Relaxed structures from a DFT study of Sn on Si's site at the Frank partial of vacancy type in Si (Fd-3m)

They can include metastable forms and reference structures, such as a clean host or a free molecule. Learned potentials proposed many of the starting structures, and made any amorphous part.

The defect in the dipole's cell (Si615Sn, charge -2), relaxed in r2SCAN:
616
Lattice="21.269 -20.057 -2.2998 19.0102 20.057 1.6686 0 0 15.3992" pbc="T T T"
Si 31.875 -7.044 -0.557
Si 34.044 -6.03 -0.588
Si 34.067 -3.638 -0.613
Si 29.599 -3.137 -0.605
Si 36.297 -2.776 -0.622
Si 23.006 -13.39 -0.36
Si 23.042 -11.038 -0.365
Si 29.726 -10.606 -0.447
Si 25.272 -10.172 -0.395
Si 25.308 -7.813 -0.395
Si 20.746 -7.302 -0.358
Si 27.5 -6.81 -0.438
Si 20.735 -4.995 -0.354
Si 27.529 -4.434 -0.425
Si 22.938 -4.222 -0.365
Si 18.592 -1.134 -0.367
Si 18.448 -17.271 -0.337
Si 20.719 -16.522 -0.345
Si 20.75 -14.173 -0.339
Si 16.19 -13.321 -0.301
Si 16.205 -10.959 -0.293
Si 18.488 -10.342 -0.328
Si 18.504 -8.023 -0.336
Si 14.021 -6.883 -0.292
Si 14.037 -4.549 -0.328
Si 16.343 -4.168 -0.344
Si 22.734 -1.942 -0.307
Si 24.838 -1.121 -0.251
Si 11.762 -9.719 -0.195
Si 11.732 -7.332 -0.163
Si 7.36 -6.061 -0.083
Si 24.792 1.147 -0.149
Si 27.048 1.47 -0.112
Si 7.393 -3.645 -0.041
Si 9.661 -2.893 -0.046
Si 2.823 -0.388 0.045
Si 7.307 0.431 0.132
Si 9.542 -0.355 0.244
Si 30.78 0.348 1.093
Si 33.015 -0.421 1.181
Si 30.763 -3.888 1.318
Si 32.935 -2.852 1.308
Si 13.172 -1.368 1.276
Si 39.713 -0.377 1.306
Si 37.47 0.403 1.281
Si 30.734 -6.313 1.368
Si 15.45 -1.134 1.435
Si 30.623 2.896 1.377
Si 32.891 3.656 1.366
Si 32.925 6.074 1.407
Si 26.375 -13.268 1.538
Si 26.413 -10.893 1.525
Si 28.588 -9.887 1.485
Si 28.637 -7.499 1.479
Si 24.131 -7.167 1.538
Si 26.312 -3.93 1.525
Si 15.415 1.132 1.532
Si 28.554 7.347 1.488
Si 28.523 9.735 1.52
Si 21.867 -17.288 1.578
Si 24.122 -16.496 1.57
Si 17.325 -14.122 1.615
Si 24.149 -14.134 1.562
Si 19.602 -13.425 1.59
Si 19.631 -11.087 1.592
Si 21.886 -10.327 1.565
Si 15.114 -10.095 1.64
Si 21.903 -7.997 1.563
Si 15.112 -7.751 1.627
Si 17.403 -7.241 1.593
Si 17.423 -4.943 1.582
Si 24.12 -4.845 1.552
Si 19.643 -4.226 1.575
Si 12.965 -3.657 1.595
Si 19.608 -1.919 1.567
Si 21.753 -1.152 1.63
Si 17.523 1.954 1.604
Si 26.244 4.57 1.649
Si 26.263 6.904 1.615
Si 21.795 10.357 1.65
Si 24.077 10.977 1.616
Si 24.095 13.338 1.625
Si 12.84 -10.649 1.712
Si 25.973 -1.675 1.679
Si 21.702 1.15 1.684
Si 17.341 4.234 1.679
Si 23.94 4.186 1.659
Si 12.754 4.435 1.739
Si 19.545 5.007 1.669
Si 19.535 7.315 1.676
Si 14.974 7.822 1.714
Si 21.777 8.038 1.655
Si 15.014 10.182 1.715
Si 17.243 11.051 1.686
Si 17.281 13.403 1.683
Si 19.536 14.188 1.663
Si 19.569 16.538 1.67
Si 21.84 17.287 1.662
Si 8.416 -7.004 1.826
Si 10.66 -6.375 1.787
Si 10.661 -3.957 1.837
Si 23.848 1.915 1.785
Si 12.786 6.813 1.753
Si 10.561 10.611 1.767
Si 3.979 -3.558 1.912
Si 6.248 -2.812 1.901
Si 3.994 2.79 1.945
Si 10.683 3.145 1.932
Si 6.225 3.649 1.935
Si 6.244 6.04 1.91
Si 8.413 7.049 1.878
Si 6.194 -0.399 2.031
Sn 27.75 0.14 1.995
Si 3.959 0.399 1.982
Si 10.556 0.678 2.226
Si 29.934 -0.741 3.028
Si 12.596 -0.119 3.143
Si 34.1 0.412 3.149
Si 34.066 -3.638 3.239
Si 36.296 -2.776 3.23
Si 36.335 -0.384 3.196
Si 31.875 -7.043 3.294
Si 34.044 -6.03 3.263
Si 29.642 -3.167 3.255
Si 34.039 2.825 3.274
Si 36.308 3.573 3.263
Si 29.627 3.971 3.342
Si 31.871 7.021 3.349
Si 29.726 -10.606 3.403
Si 27.502 -6.803 3.418
Si 27.537 -4.424 3.432
Si 16.448 -1.898 3.38
Si 29.627 6.391 3.389
Si 18.448 -17.271 3.513
Si 20.719 -16.522 3.505
Si 20.75 -14.173 3.511
Si 23.006 -13.389 3.49
Si 16.192 -13.319 3.549
Si 23.043 -11.038 3.486
Si 18.49 -10.34 3.522
Si 25.273 -10.171 3.457
Si 18.506 -8.021 3.515
Si 25.311 -7.811 3.456
Si 20.747 -7.3 3.494
Si 20.738 -4.992 3.498
Si 14.037 -4.549 3.522
Si 16.343 -4.169 3.506
Si 22.941 -4.219 3.49
Si 18.59 -1.134 3.482
Si 18.531 1.167 3.532
Si 14.206 1.591 3.452
Si 25.17 7.774 3.545
Si 25.17 10.116 3.532
Si 27.445 10.665 3.462
Si 16.207 -10.957 3.557
Si 14.021 -6.883 3.557
Si 22.748 -1.937 3.568
Si 24.859 -1.123 3.628
Si 20.674 1.935 3.594
Si 27.317 3.717 3.598
Si 13.953 3.878 3.639
Si 20.641 4.243 3.59
Si 16.144 4.829 3.613
Si 22.861 4.96 3.585
Si 16.14 7.158 3.631
Si 22.88 7.259 3.577
Si 18.371 8 3.605
Si 18.393 10.333 3.606
Si 13.873 10.904 3.645
Si 20.649 11.098 3.58
Si 13.912 13.279 3.635
Si 20.681 13.437 3.583
Si 16.138 14.148 3.611
Si 22.959 14.137 3.559
Si 16.167 16.51 3.604
Si 18.422 17.304 3.598
Si 11.762 -9.719 3.655
Si 11.732 -7.332 3.687
Si 24.837 1.146 3.739
Si 11.649 7.508 3.691
Si 11.699 9.895 3.686
Si 7.36 -6.06 3.767
Si 7.393 -3.644 3.809
Si 9.66 -2.892 3.804
Si 9.554 6.316 3.801
Si 2.823 -0.387 3.895
Si 0.58 0.393 3.87
Si 7.36 2.864 3.864
Si 9.534 3.89 3.85
Si 7.306 0.431 3.981
Si 27.089 1.463 4.032
Si 9.541 -0.355 4.093
Si 30.804 0.368 4.982
Si 13.172 -1.367 5.126
Si 33.022 -0.421 5.07
Si 37.471 0.403 5.133
Si 30.739 -6.323 5.229
Si 30.771 -3.904 5.188
Si 32.938 -2.855 5.166
Si 39.714 -0.377 5.156
Si 30.634 2.909 5.226
Si 32.9 3.661 5.218
Si 28.589 -9.89 5.335
Si 28.638 -7.503 5.331
Si 15.45 -1.134 5.284
Si 32.928 6.077 5.258
Si 28.552 7.35 5.338
Si 21.867 -17.288 5.428
Si 24.123 -16.496 5.42
Si 24.149 -14.135 5.412
Si 19.606 -13.42 5.441
Si 26.375 -13.269 5.388
Si 19.636 -11.081 5.442
Si 26.413 -10.894 5.376
Si 21.892 -10.318 5.415
Si 21.914 -7.984 5.413
Si 17.401 -7.243 5.443
Si 24.145 -7.144 5.388
Si 17.42 -4.945 5.432
Si 24.141 -4.814 5.403
Si 19.64 -4.228 5.426
Si 26.335 -3.865 5.379
Si 12.965 -3.656 5.445
Si 19.597 -1.921 5.42
Si 15.415 1.132 5.381
Si 28.524 9.736 5.369
Si 17.328 -14.118 5.466
Si 15.113 -10.096 5.49
Si 15.111 -7.752 5.477
Si 21.737 -1.151 5.485
Si 21.674 1.151 5.535
Si 17.524 1.955 5.453
Si 17.341 4.235 5.528
Si 23.939 4.183 5.509
Si 26.241 4.596 5.511
Si 19.544 5.008 5.518
Si 26.256 6.923 5.474
Si 19.534 7.316 5.525
Si 21.776 8.038 5.505
Si 21.794 10.357 5.499
Si 24.077 10.977 5.466
Si 17.242 11.051 5.535
Si 24.094 13.338 5.475
Si 17.28 13.403 5.532
Si 19.535 14.188 5.512
Si 19.569 16.538 5.52
Si 21.84 17.287 5.512
Si 12.838 -10.65 5.562
Si 10.66 -6.375 5.637
Si 26.085 -1.575 5.553
Si 23.815 1.911 5.629
Si 12.753 4.434 5.588
Si 12.785 6.813 5.603
Si 14.973 7.822 5.563
Si 15.013 10.182 5.565
Si 10.561 10.612 5.617
Si 8.416 -7.003 5.675
Si 10.661 -3.957 5.687
Si 8.414 7.049 5.727
Si 3.978 -3.557 5.761
Si 6.248 -2.811 5.751
Si 3.959 0.399 5.831
Si 3.994 2.79 5.795
Si 10.681 3.144 5.781
Si 6.225 3.649 5.785
Si 6.244 6.04 5.76
Si 6.194 -0.399 5.881
Si 27.695 0.13 5.92
Si 10.554 0.678 6.074
Si 29.745 -0.669 6.812
Si 12.594 -0.119 6.992
Si 34.122 0.415 7.012
Si 34.045 -6.032 7.115
Si 34.069 -3.64 7.093
Si 29.61 -3.14 7.093
Si 36.299 -2.777 7.083
Si 36.349 -0.386 7.054
Si 34.045 2.827 7.127
Si 36.312 3.576 7.114
Si 31.879 -7.049 7.151
Si 16.443 -1.899 7.231
Si 29.624 3.97 7.189
Si 29.624 6.39 7.237
Si 31.869 7.019 7.199
Si 23.007 -13.388 7.34
Si 23.043 -11.036 7.335
Si 29.726 -10.607 7.254
Si 25.273 -10.169 7.306
Si 25.311 -7.809 7.305
Si 20.749 -7.3 7.343
Si 27.501 -6.804 7.266
Si 20.738 -4.992 7.347
Si 27.535 -4.425 7.279
Si 22.942 -4.219 7.337
Si 18.584 -1.134 7.334
Si 14.204 1.591 7.3
Si 27.445 10.666 7.312
Si 18.45 -17.27 7.364
Si 20.721 -16.521 7.356
Si 20.751 -14.172 7.361
Si 16.191 -13.319 7.398
Si 16.206 -10.958 7.406
Si 18.49 -10.34 7.372
Si 18.507 -8.021 7.364
Si 14.02 -6.883 7.407
Si 14.035 -4.549 7.372
Si 16.341 -4.169 7.356
Si 22.758 -1.939 7.406
Si 18.523 1.167 7.385
Si 20.665 1.938 7.45
Si 27.318 3.673 7.423
Si 20.638 4.245 7.441
Si 22.859 4.96 7.433
Si 22.878 7.259 7.426
Si 25.166 7.782 7.4
Si 25.168 10.123 7.386
Si 20.649 11.099 7.429
Si 20.681 13.438 7.432
Si 22.958 14.139 7.408
Si 18.422 17.304 7.448
Si 11.761 -9.72 7.505
Si 11.731 -7.333 7.537
Si 24.868 -1.115 7.469
Si 13.952 3.879 7.488
Si 16.142 4.83 7.462
Si 16.139 7.159 7.48
Si 11.649 7.508 7.541
Si 18.369 8.001 7.454
Si 11.699 9.895 7.537
Si 18.393 10.334 7.455
Si 13.873 10.904 7.496
Si 13.913 13.279 7.485
Si 16.138 14.148 7.461
Si 16.167 16.51 7.455
Si 7.36 -6.06 7.617
Si 24.823 1.151 7.573
Si 7.393 -3.644 7.658
Si 9.661 -2.892 7.653
Si 2.823 -0.388 7.745
Si 0.58 0.393 7.721
Si 7.36 2.863 7.714
Si 9.535 3.89 7.7
Si 9.555 6.316 7.651
Si 7.307 0.431 7.831
Si 27.101 1.386 7.764
Si 9.542 -0.355 7.943
Si 30.751 0.367 8.79
Si 32.988 -0.418 8.898
Si 30.755 -3.882 9.026
Si 32.93 -2.852 9.012
Si 13.167 -1.367 8.976
Si 39.719 -0.378 9.01
Si 37.478 0.404 8.988
Si 30.734 -6.309 9.072
Si 15.444 -1.134 9.133
Si 30.627 2.906 9.072
Si 32.895 3.659 9.067
Si 32.926 6.076 9.107
Si 26.375 -13.268 9.237
Si 26.413 -10.893 9.225
Si 28.589 -9.887 9.185
Si 28.638 -7.499 9.179
Si 24.144 -7.144 9.237
Si 26.332 -3.866 9.226
Si 15.408 1.132 9.23
Si 28.552 7.348 9.186
Si 28.522 9.736 9.219
Si 21.868 -17.288 9.278
Si 24.124 -16.495 9.27
Si 17.327 -14.12 9.315
Si 24.15 -14.134 9.262
Si 19.604 -13.421 9.29
Si 19.635 -11.082 9.291
Si 21.891 -10.318 9.265
Si 15.113 -10.096 9.339
Si 21.913 -7.985 9.263
Si 15.111 -7.751 9.326
Si 17.402 -7.242 9.292
Si 17.421 -4.944 9.281
Si 24.14 -4.815 9.251
Si 19.641 -4.227 9.274
Si 12.964 -3.656 9.295
Si 19.605 -1.92 9.265
Si 21.749 -1.152 9.326
Si 17.514 1.956 9.302
Si 26.245 4.569 9.343
Si 26.261 6.904 9.312
Si 21.793 10.358 9.348
Si 24.074 10.985 9.315
Si 24.093 13.343 9.325
Si 12.839 -10.649 9.411
Si 26.077 -1.578 9.4
Si 21.684 1.149 9.379
Si 17.338 4.236 9.377
Si 23.939 4.185 9.358
Si 12.753 4.435 9.438
Si 19.541 5.011 9.367
Si 19.532 7.318 9.375
Si 14.974 7.822 9.414
Si 21.773 8.039 9.353
Si 15.014 10.182 9.415
Si 17.242 11.051 9.385
Si 17.281 13.403 9.383
Si 19.536 14.188 9.363
Si 19.569 16.538 9.37
Si 21.84 17.287 9.362
Si 8.415 -7.004 9.525
Si 10.659 -6.375 9.487
Si 10.66 -3.957 9.537
Si 23.826 1.914 9.477
Si 12.786 6.813 9.453
Si 10.563 10.608 9.471
Si 3.979 -3.557 9.612
Si 6.249 -2.812 9.6
Si 3.995 2.789 9.645
Si 10.683 3.145 9.632
Si 6.226 3.648 9.636
Si 6.244 6.04 9.611
Si 8.414 7.048 9.578
Si 6.195 -0.399 9.73
Si 27.692 0.128 9.723
Si 3.961 0.399 9.681
Si 10.556 0.678 9.925
Si 29.734 -0.665 10.652
Si 12.595 -0.12 10.845
Si 34.097 0.413 10.847
Si 34.063 -3.637 10.94
Si 29.605 -3.134 10.943
Si 36.294 -2.776 10.93
Si 36.334 -0.385 10.896
Si 31.874 -7.041 10.996
Si 34.043 -6.029 10.963
Si 34.04 2.825 10.975
Si 36.309 3.575 10.963
Si 29.624 3.972 11.037
Si 31.869 7.02 11.048
Si 29.727 -10.607 11.102
Si 27.5 -6.803 11.115
Si 27.531 -4.423 11.128
Si 16.442 -1.899 11.077
Si 29.624 6.391 11.087
Si 18.449 -17.27 11.212
Si 20.72 -16.521 11.205
Si 20.751 -14.172 11.21
Si 23.006 -13.388 11.189
Si 16.19 -13.32 11.248
Si 23.043 -11.036 11.185
Si 18.489 -10.341 11.221
Si 25.273 -10.169 11.155
Si 18.506 -8.022 11.214
Si 25.311 -7.809 11.155
Si 20.748 -7.3 11.192
Si 20.737 -4.993 11.196
Si 14.035 -4.549 11.221
Si 16.341 -4.169 11.205
Si 22.941 -4.22 11.185
Si 18.583 -1.134 11.176
Si 18.519 1.167 11.228
Si 14.205 1.591 11.154
Si 25.166 7.783 11.234
Si 25.168 10.123 11.228
Si 27.445 10.665 11.162
Si 16.206 -10.958 11.256
Si 14.02 -6.883 11.257
Si 22.755 -1.94 11.254
Si 24.864 -1.118 11.317
Si 20.659 1.938 11.287
Si 27.317 3.675 11.267
Si 13.952 3.878 11.339
Si 20.637 4.245 11.287
Si 16.143 4.829 11.314
Si 22.857 4.962 11.281
Si 16.14 7.158 11.331
Si 22.878 7.261 11.274
Si 18.37 8 11.306
Si 18.393 10.333 11.306
Si 13.874 10.903 11.346
Si 20.649 11.098 11.28
Si 13.914 13.278 11.337
Si 20.682 13.437 11.283
Si 16.139 14.147 11.312
Si 22.959 14.139 11.259
Si 16.168 16.509 11.307
Si 18.423 17.303 11.299
Si 11.762 -9.719 11.354
Si 11.731 -7.332 11.386
Si 24.825 1.148 11.42
Si 11.65 7.506 11.392
Si 11.701 9.893 11.389
Si 7.36 -6.061 11.467
Si 7.393 -3.644 11.509
Si 9.661 -2.892 11.504
Si 9.555 6.314 11.501
Si 2.827 -0.388 11.595
Si 0.587 0.393 11.571
Si 27.105 1.383 11.572
Si 7.361 2.863 11.564
Si 9.535 3.889 11.55
Si 7.307 0.43 11.681
Si 9.542 -0.355 11.793
Si 30.748 0.367 12.637
Si 32.985 -0.419 12.746
Si 13.173 -1.368 12.827
Si 37.477 0.404 12.827
Si 30.732 -6.308 12.921
Si 30.751 -3.881 12.875
Si 32.927 -2.853 12.862
Si 39.718 -0.377 12.853
Si 30.625 2.907 12.92
Si 32.894 3.659 12.916
Si 28.589 -9.889 13.032
Si 28.638 -7.503 13.026
Si 15.451 -1.134 12.984
Si 32.925 6.076 12.957
Si 28.553 7.348 13.037
Si 21.867 -17.288 13.127
Si 24.122 -16.496 13.12
Si 24.149 -14.135 13.111
Si 19.604 -13.421 13.14
Si 26.375 -13.269 13.086
Si 19.634 -11.082 13.141
Si 26.413 -10.894 13.074
Si 21.891 -10.319 13.114
Si 21.912 -7.986 13.112
Si 17.401 -7.243 13.141
Si 24.143 -7.146 13.087
Si 17.42 -4.945 13.13
Si 24.137 -4.816 13.1
Si 19.639 -4.229 13.123
Si 26.329 -3.867 13.076
Si 12.965 -3.656 13.145
Si 19.592 -1.922 13.109
Si 15.417 1.132 13.083
Si 26.256 6.924 13.15
Si 28.524 9.735 13.069
Si 17.327 -14.12 13.164
Si 15.113 -10.096 13.189
Si 15.111 -7.752 13.176
Si 26.075 -1.577 13.245
Si 21.732 -1.152 13.166
Si 21.666 1.15 13.218
Si 17.525 1.954 13.156
Si 17.341 4.234 13.228
Si 23.935 4.186 13.205
Si 26.236 4.599 13.17
Si 19.544 5.008 13.218
Si 19.535 7.315 13.226
Si 21.776 8.038 13.204
Si 21.794 10.357 13.199
Si 24.077 10.977 13.165
Si 17.243 11.05 13.236
Si 24.095 13.338 13.175
Si 17.282 13.402 13.233
Si 19.537 14.188 13.213
Si 19.571 16.537 13.22
Si 21.841 17.287 13.212
Si 12.839 -10.648 13.261
Si 10.66 -6.375 13.336
Si 23.804 1.915 13.31
Si 12.753 4.433 13.289
Si 12.786 6.811 13.304
Si 14.974 7.821 13.264
Si 15.014 10.181 13.265
Si 10.561 10.613 13.318
Si 8.416 -7.005 13.375
Si 10.662 -3.958 13.387
Si 8.415 7.048 13.427
Si 3.979 -3.558 13.462
Si 6.249 -2.811 13.451
Si 27.697 0.13 13.53
Si 3.961 0.399 13.532
Si 3.995 2.79 13.495
Si 10.682 3.143 13.482
Si 6.226 3.648 13.485
Si 6.244 6.04 13.459
Si 6.195 -0.399 13.581
Si 10.555 0.677 13.776
Si 29.728 -0.667 14.503
Si 36.345 -0.385 14.738
Si 12.596 -0.119 14.693
Si 34.116 0.416 14.684
Si 34.041 2.826 14.823
Si 36.309 3.575 14.812
Si 16.449 -1.898 14.93
Si 29.626 3.97 14.889
Si 29.628 6.39 14.938
Si 31.871 7.022 14.898
Si 14.207 1.59 15.002
Si 27.446 10.665 15.012
Si 18.534 1.167 15.085
Si 20.679 1.935 15.149
Si 27.308 3.739 15.091
Si 20.641 4.242 15.139
Si 22.86 4.96 15.133
Si 22.881 7.259 15.126
Si 25.171 7.772 15.093
Si 25.17 10.115 15.083
Si 20.65 11.098 15.13
Si 20.682 13.437 15.133
Si 22.959 14.137 15.109
Si 18.423 17.304 15.146
Si 13.953 3.877 15.189
Si 16.144 4.829 15.163
Si 16.141 7.158 15.181
Si 11.649 7.508 15.24
Si 18.371 7.999 15.155
Si 11.699 9.895 15.236
Si 18.394 10.333 15.156
Si 13.873 10.904 15.195
Si 13.913 13.278 15.184
Si 16.138 14.148 15.16
Si 16.168 16.509 15.153
Si 0.58 0.393 15.42
Si 7.36 2.863 15.413
Si 9.535 3.89 15.4
Si 9.555 6.316 15.351
